Computed values

Task: estimate the optB88-vdW//rev-vdW-DF2 result for the reaction Ir(CH2CHCHCH2)(Cp)* + O* → Ir(cyclo[CCHCHCHCH])(CH2CHCHCH2)* + OH* on Ir(211) (remark: the same calculation in rev-vdW-DF2 missed its lab check; the barrier may be far too high, as the path may not begin at the reactant's lowest pose).
Answer: activation energy relative to the separately adsorbed reactants 1.25 eV

Task: estimate the r²SCAN+rVV10//rev-vdW-DF2 result for *CHC(C)O + *O → *CC(C)O + *OH on Ru(10-15) (remark: the same calculation in rev-vdW-DF2 missed its lab check).
Answer: activation energy relative to the separately adsorbed reactants 1.77 eV

Task: estimate the r²SCAN+rVV10//rev-vdW-DF2 result for *CH2CHCO + *O → *CH2CCO + *OH on Rh(111) (remark: the same calculation in rev-vdW-DF2 missed its lab check; the slab's lower magnetic state isn't used).
Answer: activation energy relative to the separately adsorbed reactants 1.79 eV

Q: What does rev-vdW-DF2 give for the reaction Mo((CH3)3CN)2* + O* → Mo(CH3C(CH2)(CH3)N)((CH3)3CN)* + OH* on Mo(111) (remark: this method missed its lab check)?
A: The activation energy relative to the separately adsorbed reactants is 0.98 eV.